Computed values

Formula	Symmetry	Theory	Remark	Result
tetragonal Nb$_2$Rh$_2$InSb	I$\bar{4}$2d	r2SCAN+SOC	The undoped crystal's own electrons and holes change the coefficient by 10 μV/K or more up to 10¹⁸ per cm³ at 600 K and up to 10¹⁹ at 900 K, and the second set's often at heavier doping and lower temperature too. Those values hang on the gap, and on giving electrons and holes the same relaxation time. HSE06 gives these bands a gap of 0.82 eV	intrinsic Seebeck coefficient along the a axis at 300 K -27 μV/K; intrinsic Seebeck coefficient along the a axis at 600 K 11 μV/K; intrinsic Seebeck coefficient along the a axis at 900 K 13 μV/K; thermoelectric power of the undoped crystal parallel to the c axis at 300 K -449 μV/K; thermoelectric power of the undoped crystal parallel to the c axis at 600 K -336 μV/K; thermoelectric power of the undoped crystal parallel to the c axis at 900 K -254 μV/K
rhombohedral ordered Hg$_{0.5}$Zn$_{0.5}$O	R$\bar{3}$m	r2SCAN+SOC	The undoped crystal's own electrons and holes change the coefficient by 10 μV/K or more up to 10¹⁸ per cm³ at 900 K, and the second set's often at heavier doping and lower temperature too. Those values hang on the gap, and on giving electrons and holes the same relaxation time. r2SCAN usually makes a gap too narrow. HSE06 gives these bands a gap of 2.28 eV	intrinsic Seebeck coefficient along the a axis at 600 K -367 μV/K; intrinsic Seebeck coefficient along the a axis at 900 K -219 μV/K; thermoelectric power of the undoped crystal parallel to the c axis at 600 K -567 μV/K; thermoelectric power of the undoped crystal parallel to the c axis at 900 K -372 μV/K